Simulation summary

MnVB8 (110) surface [P2/m], 4.9 Å thick film by DFT-PBE (remark: doubtful) → surface energy 2.0 J/m2
In4GaAs2Bi3 (100) surface [I-4m2], 6.9 Å thick film by DFT (LDA) (remark: doubtful: it includes the strain energy of another functional's geometry) → surface energy 0.5 J/m2